V_As + H near the Al₂O₃/In₀.₅Ga₀.₅As(001) interface with cation termination (2.0 Å into the In0.5Ga0.5As from interface 1, the upper cation-terminated (001) face of In0.5Ga0.5As against Al2O3) was studied in hybrid DFT (HSE06) (remark: one site in one model; one charge is only metastable; the passivant doesn't stay bonded at the defect; includes a wider rearrangement of the stack; this method missed its lab check), where its transition level above valence band of In0.5Ga0.5As (0/-1) equals 1.85 eV, its transition level above valence band of In0.5Ga0.5As (0/-2) equals 1.26 eV and its transition level above valence band of In0.5Ga0.5As (-1/-2) equals 0.66 eV.
An F atom (in C2F3O2; bonded to C; one of 3 alike) of reacted CF3COOH (split into C2F3O2 (on Hf) and H (on O)) on bare (1̄11) surface of monoclinic HfO₂ (coverage 0.76 per nm²) was studied in r2SCAN on r2SCAN+rVV10 geometries (remark: other products may be lower), where its Bader charge of F (ground state) equals -0.66 e, its Bader charge of F (with the core hole, counting its charge) equals 0.08 e and its adsorbate's gain of Bader electrons with the core hole (which overstates the charge transfer) equals 0.11.
Within r2SCAN+rVV10, the 4-cation-layer rutile (P42/mnm) SnO₂(110) slab in vacuum (2×1 cell, with 2 NH3 taken up on each face per 43 Å² cell) (remark: not checked against measurements) is found to have a change from the bulk in the spacing between cation layers 1 and 2 (counted from the surface, mean of both faces) of 0.2 % and a change from the bulk in the spacing between cation layers 2 and 3 (counted from the surface, mean of both faces) of 0.0 %.
Within rev-vdW-DF2, Co(Me-amd)2 adsorbed on Co/Si-terminated CoSi(100) precovered with 14.1 Si per nm² (1.56 nm² cell, Me-amd: N,N'-dimethylacetamidinate) (remark: the surface itself rearranges) is found to have a shortest bond from adsorbate Co to surface Si of 2.14 Å, a shortest bond from adsorbate N to surface Si of 1.85 Å, a longest C-N bond length within the adsorbate of 1.46 Å, a C-C bond length within the adsorbate of 1.50 Å and a longest Co-N bond length within the adsorbate of 2.02 Å.
Within dielectric-dependent r2SCAN hybrid on r2SCAN geometries, As substituting for Al at the core of the As-core 30° Shockley partial of AlAs (aluminum arsenide) (F4̄3m, No. 216) (Burgers vector 1/6⟨112⟩, line along ⟨110⟩, glide plane (111), core structure: glide set, with its core atoms paired along the line, one defect per 16.1 Å of line) (remark: the same calculation in r2SCAN missed its lab check in Si) is found to have a binding energy to the dislocation (positive if they attract, Fermi level at mid-gap, charge 0 at the core and +1 in the bulk) of 0.79 eV.
A surface Ga atom (bonded to 3 O, and to Cl of the adsorbate; 0.1 Å above the adsorbate-free surface's top heavy atom; one of 2 alike) beside the adsorbed product of the step TiCl4 → TiCl3* + Cl* on bare (010) face of beta-Ga₂O₃ (coverage 0.73 per nm²) was studied in r2SCAN ΔSCF on r2SCAN+rVV10 geometries (remark: its lab check passed, but had no case like this; the surface is metastable, as it has a lower form; its calibration, in a metal, may not carry over; the product may have lower forms), where its core-level Ga 2p3/2 binding energy (from the vacuum level of the adsorbate-free surface, calibrated to one measured line) equals 1123.19 eV.
an added sulfur atom in amorphous WSi₂ (mean over cells) was studied in r2SCAN on a learned potential's geometries (remark: a learned potential made the glass; too high, as those sites weren't relaxed in DFT), where its median energy of its other sites above the most stable equals 2.77 eV.
Within HSE06 on r2SCAN geometries, an O atom (bonded to 2 In and 2 Zn; 3.59 Å from the defect) at an O vacancy (charge +2; the missing O was bonded to 3 In and 1 Zn; nearest metals In at 2.3 Å, In at 2.5 Å, In at 2.6 Å, In at 2.8 Å and Zn at 2.9 Å) in amorphous In-Zn oxide (In:Zn = 2:1) (remark: such values missed their lab check; a learned potential made the glass; includes a lasting rearrangement of the glass) is found to have a quadrupole coupling C_Q of ¹⁷O of -2.94 MHz.
The band of the N-C stretch of CH2 bonded to C and N (mixed with the N-C stretch of CH3 bonded to N; the higher in wavenumber of 2 such; one mode per cell) at the reacting site after the step O-H* + Hf(NEtMe)4 → O-Hf(NEtMe)3* + HNEtMe on (101) surface of α-cristobalite SiO₂ with 4.9 Q³ silanols/nm² (1.6 nm² cell) was studied in r2SCAN+rVV10 (remark: such values missed their lab check in r2SCAN+rVV10; the product may have lower forms), where its harmonic wavenumber equals 1172 cm-1.
Within rev-vdW-DF2, Al(N(CH3)2)3 adsorbed on Al/Ni-terminated NiAl(110) precovered with 12.2 Al per nm² (1.64 nm² cell) (remark: this method missed its lab check on clean surfaces) is found to have an adsorption energy (negative if bound) of -2.41 eV and a change in adsorption energy from the clean surface (positive if weaker) of 0.15 eV.
the aqueous oxidation of the Si-Si bond of SiH(NH2)2-SiH3 (a cluster model of silicon-rich nitride) by peracetic acid (3 further explicit waters, etchant at 1 mol/L, multistep oxidation) was studied in ωB97M-V/C-PCM//B3LYP-D4 (remark: this method missed its lab check), where its Gibbs energy of the reactant complex relative to the separated reactants (25 °C) equals 28.4 kJ/mol, its Gibbs energy of the first transition state relative to the separated reactants (Si-O forms, 25 °C) equals 42.0 kJ/mol, its Gibbs energy of the intermediate relative to the separated reactants (adduct, 25 °C) equals -10.8 kJ/mol, its Gibbs energy of the second transition state relative to the separated reactants (2 Si-O bonds form, Si-Si breaks and O-O breaks, 25 °C) equals 20.6 kJ/mol and its Gibbs energy of the product complex relative to the separated reactants (25 °C) equals -583.0 kJ/mol.
substitutional Ge at the Ti site 3.8 Å below the Si/Ti-terminated Ti₅Si₃(0001) surface was studied in r2SCAN+rVV10 on rescaled rev-vdW-DF2 geometries (remark: the same calculation in rev-vdW-DF2 missed its lab check on pure metals; the slab may have a lower magnetic state), where its substitution energy (Ge taken from solid Ge, Ti returned to solid Ti) equals 2.23 eV.